formula; method; remark; log₁₀[k∞(100 °C)/(cm³ molec⁻¹ s⁻¹)]; log₁₀[k∞(200 °C)/(cm³ molec⁻¹ s⁻¹)]; log₁₀[k∞(300 °C)/(cm³ molec⁻¹ s⁻¹)]; log₁₀[k∞(400 °C)/(cm³ molec⁻¹ s⁻¹)]
gas-phase reaction Ga(C2H5)(OH)2 + H2O → Ga(OH)3 + C2H6; transition-state theory with Eckart tunneling on r2SCAN-D4//ωB97X-D3(BJ); the same calculation in ωB97M-V missed its lab check on rates; -20.4; -19.0; -18.0; -17.3